Computed values

According to LDA, Zr3Si3N8 (space group Pm) (remark: doubtful) has a hole effective mass mh* harmonically averaged over directions of 1.448 m₀. At the PET-MAD-S 1.6+D3(BJ) (machine-learned potential) level, the point defect V_Sb^× in BiSbTe3 (space group R3m, No. 160) (35-atom cell, chemical potentials of the pure elements) shows a formation energy of 1.3 eV. At the r2SCAN+D3(BJ)-ATM level, a (110) slab of YSc2N3 (film thickness ~9 Å, {100}-oriented with respect to the parent cubic axes, Ga in place of the outermost Y) shows a valence band maximum below the vacuum level of 4.4 eV. According to PBE+D3, the alpha-tellurium(IV) oxide(001) surface (5.6 Å thin film) has a valence band maximum below the vacuum level of 5.9 eV. At the PBE level, the point defect V_C^× (site 3 of 3) in Si6C5Ge (space group R3, No. 146) (24-site supercell) (remark: doubtful: the moment doesn't fit the electron count, so bands are partly filled on this k-mesh) shows a net magnetic moment of the simulation cell (spin only) of 1.071 Bohr magnetons and a maximum spin magnetic moment on a single atom of 0.090 Bohr magnetons. According to r2SCAN, CsCaBr3 (space group P63/mmc) has an enthalpy of formation of -2.3 eV/atom. At the PBEsol level, the point defect P_Sb (site 2 of 2) in ordered GaAs0.5Sb0.5 (space group R3m, No. 160) (1/8 substitution) shows an average DOS within approximately ±0.4 eV of the Fermi level of 0.050 states/eV per atom. At the PBE level, the (010) surface of FeCoNi (space group Imm2) (5.3 Å film) shows a total magnetic moment per atom of 1.8 μB/atom.